Computed values

HSE06 gives hexagonal AlAuB4 (P6/mmm) (lattice fixed to that of MgAuB4) a density of states within about 0.2 eV of the Fermi energy of 0.101 states/eV per atom. HSE06 predicts that SrAu2Ga2 (P4/nmm) (at 3 GPa) has a density of states within about 0.2 eV of the Fermi energy of 0.364 states/eV per atom. vdW-DF2 predicts that hexagonal MgAuP (P6_3/mmc) (P = 4 GPa) has a density of states within about 0.2 eV of the Fermi energy of 0.265 states/eV per atom. r2SCAN predicts that tetragonal YCoGa5 (P4/mmm) has a density of states within about 0.2 eV of the Fermi energy of 0.249 states/eV per atom. r2SCAN predicts that monoclinic Fe4Co (C2/m) has a density of states within about 0.2 eV of the Fermi energy of 0.385 states/eV per atom, a spin polarization near the Fermi level of -34.43 % and a largest single-site spin moment (m_max) of 2.731 Bohr magnetons. MS-B86bl predicts that tetragonal Ti2MnIn (P4/mmm) has a density of states within about 0.2 eV of the Fermi energy of 0.408 states/eV per atom and an average electron speed at the Fermi level of 2.566 10⁵ m/s. HSE06 predicts that tetragonal Ag4Ni4Bi (I4/mmm) (lattice fixed to that of Ag4Cd4Bi) has a density of states within about 0.2 eV of the Fermi energy of 0.339 states/eV per atom, a spin polarization near the Fermi level of -5.52 % and a largest single-site spin moment (m_max) of 1.046 Bohr magnetons. vdW-DF-cx gives monoclinic TaNb4Ru5 (P2/m) (+2.4% axial strain along [001] at fixed cross-section) a density of states within about 0.2 eV of the Fermi energy of 0.689 states/eV per atom. PBEsol+SOC predicts that hexagonal CeZnMg (P6_3/mmc) has a density of states within about 0.2 eV of the Fermi energy of 2.307 states/eV per atom, a largest single-site spin moment (m_max) of 0.651 Bohr magnetons and a max. abs. orbital moment on a single atom of 0.320 Bohr magnetons. WC predicts that tetragonal NiCu6Al (P4/mmm) has a density of states within about 0.2 eV of the Fermi energy of 0.419 states/eV per atom. HSE06 gives tetragonal Al5SiTe4 (I4/m) (lattice fixed to that of Sc5SiTe4) a density of states within about 0.2 eV of the Fermi energy of 0.259 states/eV per atom. MVS predicts that rhombohedral Nb2Co3Cu (R-3m) (under biaxial strain of +2% in the (10-10) plane, other dimensions fixed) has a density of states within about 0.2 eV of the Fermi energy of 1.421 states/eV per atom. r2SCAN predicts that tetragonal Ca4Zn2N2BiSb (P4/mmm) has a density of states within about 0.2 eV of the Fermi energy of 0.093 states/eV per atom. HSEsol gives tetragonal TiAu4 (I4/m) (remark: doubtful: the average over energy may be far from the value at the Fermi level itself, and can even change the other way) a density of states within about 0.2 eV of the Fermi energy of 0.348 states/eV per atom. v2-sregTM gives orthorhombic Sr4Hg3Ga (Pmm2) a density of states within about 0.2 eV of the Fermi energy of 0.911 states/eV per atom. WC predicts that orthorhombic Co2C (Pnnm) (-2.25% [100] uniaxial strain) (remark: doubtful: the average over energy may be far from the value at the Fermi level itself, and can even change the other way) has a density of states within about 0.2 eV of the Fermi energy of 0.890 states/eV per atom. HSE06 predicts that B1 InAs (P = 3 GPa) has a density of states within about 0.2 eV of the Fermi energy of 0.438 states/eV per atom and an average electron speed at the Fermi level of 9.807 10⁵ m/s. PBEsol predicts that tetragonal La2Pd2Sn (P4/mbm) has a density of states within about 0.2 eV of the Fermi energy of 0.596 states/eV per atom, a shear modulus (VRH average) of 30.73 GPa, a VRH Young's modulus of 82.20 GPa, a single-crystal elastic constant C11 of 116.9 GPa, a single-crystal elastic constant C12 of 60.17 GPa and a single-crystal elastic constant C13 of 72.58 GPa. LDA gives hexagonal Zr3Ti3Sn2Ga (P-62m) a density of states within about 0.2 eV of the Fermi energy of 0.879 states/eV per atom. HSE06 gives tetragonal Ag3Sn2Sb (P4/mmm) a density of states within about 0.2 eV of the Fermi energy of 0.307 states/eV per atom. HSE06 predicts that CsCl-type TiRu (-1.5% [111] uniaxial strain) has a density of states within about 0.2 eV of the Fermi energy of 0.152 states/eV per atom and an average electron speed at the Fermi level of 8.654 10⁵ m/s. LDA predicts that A15 Mo3Ge (Pm-3n) (at 6 GPa) (remark: doubtful) has a density of states within about 0.2 eV of the Fermi energy of 0.502 states/eV per atom. rev-vdW-DF2 predicts that monoclinic NbMoWSSe5 (Cm) has a density of states within about 0.2 eV of the Fermi energy of 0.397 states/eV per atom. r2SCAN gives monoclinic MnAg2 (C2/m) (under biaxial strain of +1.5% in the (010) plane, other dimensions fixed) a density of states within about 0.2 eV of the Fermi energy of 0.411 states/eV per atom and a largest single-site spin moment (m_max) of 4.174 Bohr magnetons. MGGAC predicts that Y2Ga2Se (R-3m) (+3% biaxial strain in the (0001) plane, other dimensions held) has a density of states within about 0.2 eV of the Fermi energy of 0.202 states/eV per atom. r2SCAN gives orthorhombic Sc3SiS2 (Immm) ((001)-plane biaxial strain: +1%) a density of states within about 0.2 eV of the Fermi energy of 0.297 states/eV per atom, a strain energy per atom of 2.298 meV/atom and a mean biaxial stress (tension positive) of 1.928 GPa. PBEsol predicts that cubic HfNbF6 (Fm-3m) (under biaxial strain of +1% in the (111) plane, other dimensions fixed) has a density of states within about 0.2 eV of the Fermi energy of 1.268 states/eV per atom, a strain energy per atom of 2.251 meV/atom and a mean biaxial stress (tension positive) of 1.868 GPa. MS-PBEl predicts that tetragonal Mg4GaSn5 (P4/mmm) (+3% [110] uniaxial strain) has a density of states within about 0.2 eV of the Fermi energy of 0.427 states/eV per atom, a strain energy per atom of 2.204 meV/atom and an applied uniaxial stress (σ > 0 for tension) of 0.947 GPa. LDA predicts that tetragonal Co2Ag3Al3 (P4/mmm) (P = 7.5 GPa) has a density of states within about 0.2 eV of the Fermi energy of 0.526 states/eV per atom, a spin polarization near the Fermi level of 3.47 % and a largest single-site spin moment (m_max) of 0.193 Bohr magnetons. r²SCAN+D3(BJ) predicts that orthorhombic Zr2S3Se (Fmm2) (P = 12 GPa) has a density of states within about 0.2 eV of the Fermi energy of 0.370 states/eV per atom. PBEsol gives Ru3Co2 (I4/mmm) (-1.2% uniaxial strain along [001]) a density of states within about 0.2 eV of the Fermi energy of 1.317 states/eV per atom, a spin polarization near the Fermi level of -7.85 %, a largest single-site spin moment (m_max) of 1.198 Bohr magnetons, a MAE per atom (> 0 for easy axis) of -0.051 meV/atom, a MCA energy density (+ easy axis, − easy plane) of -0.673 MJ/m³ and an orbital moment of the most magnetic element of 0.048 Bohr magnetons. MGGAC predicts that Sc2MnNi3 (Cmmm) (+1.6% uniaxial strain along [001]) has a density of states within about 0.2 eV of the Fermi energy of 0.623 states/eV per atom, a spin polarization near the Fermi level of -20.69 % and a largest single-site spin moment (m_max) of 3.865 Bohr magnetons.